When ScMgGa (No. 194) is calculated with r2SCAN, the net magnetization is 0.00 μ_B/atom. We ran HSE06 on Y2S3 (Pnma) and found that its net magnetization is 0.00 μ_B/atom. When Tl2Pt(CN)4 (No. 2) is calculated with r2SCAN, the net magnetization is 0.00 μ_B/atom. When wolframite-type gallium orthotantalate is calculated with r²SCAN+rVV10, the net magnetization is 0.00 μ_B/atom.